Calculated properties

With DFT (r2SCAN), we obtain for In₅CuPd₆ (Immm) a bulk modulus of 137 GPa.

Calculations on Ga₉Zr₂Y (P4/mmm) with DFT (r2SCAN) yield a shear modulus of 39.5 GPa, a Young's modulus of 104 GPa, a Poisson ratio of 0.31, a density of 7.03 g/cm³, a hydrostatic bulk modulus of 93.2 GPa and a universal anisotropy index of 0.01.

With r2SCAN+rVV10, we obtain for K₂Sb₂Se₃S (P1) a nearest neighbours (Sb–S) of 2.44 Å, a nearest neighbours (Sb–Se) of 2.58 Å, a nearest neighbours (K–Se) of 3.22 Å and a nearest neighbours (K–S) of 3.23 Å.

Calculations on MnTlLiI₄ (I4̄) with r2SCAN+U+rVV10 yield a mean spins with what they induce (Mn) of 5 μB.

Calculations on CaPdGaSn (R3m) with DFT (r2SCAN) yield a quadrupole coupling size (Pd) of 57.0 MHz, a highest NQR line (Pd) of 17.1 MHz, a field gradient Vzz (Ga) of 10.0 ×10²¹ V/m², a field gradient's asymmetry (Ga) of 0.00, a quadrupole coupling size (Ga) of 41.5 MHz and a highest NQR line (Ga) of 20.7 MHz.

Calculations on Ni₂La₂I (P6̄m2) with r2SCAN+rVV10 yield a volume of 26 Å³ per atom.

Calculations on La6IrIn2 (P-62m) with DFT (r2SCAN) yield a resistivity times mean free path along worst axis of 43.4 ×10⁻¹⁶ Ω m² and a spin polarisation of current of 29 %.

Calculations on AlSnO₄B (Pnma) with DFT (r2SCAN) yield a formation energy of -2.5 eV per atom.